Calculated properties

Formula  System  Method  Remark  log10 uptake-rate ratio, W(110) over Si3N4, at 550 °C (lower bound)  Upper limit of log10(R_W(110)/R_Si3N4) for uptake at 550 °C
bare W(110) surface versus an amorphous Si3N4 surface with 4.3 NH2 per nm² and 4.3 NH per nm²  initial uptake of MoCl5 after the inhibitor 1,3-diisopropylimidazol-2-ylidene (100 Pa; a layer with a one-molecule gap in each cell wherever it stays), at 10 Pa precursor  transition-state theory on rev-vdW-DF2//r²SCAN+rVV10 (no better than guessing on published processes)  this method missed its lab check on sticking probabilities; first steps on ideal surfaces, not a film's selectivity; one patch of a glass that a learned potential made; the limits are for a further step that takes 1 s or no time; the slab has a lower form; this approach missed its lab check on selectivity; uptake on Si3N4 may be too high; uptake on W(110) is rough  0.4  1.4